Calculated properties

the first intermediate in the aqueous cleavage of the Y-O bond of YF2(H2O)-OY(OH)2(H2O) (a cluster model of Y2O3) by H3PO4, 3 further explicit waters, etchant at 1 mol/L, a path on which the metal first binds the new group; at this point: with the bond whole and a new group other than water on the metal
functional: ωB97M-V/SMD//B3LYP-D4
Y-O Wiberg bond order (bond to the leaving group): 0.48
intrinsic atomic orbital charge on the central Y: 1.46 e
intrinsic atomic orbital charge on the leaving O: -0.81 e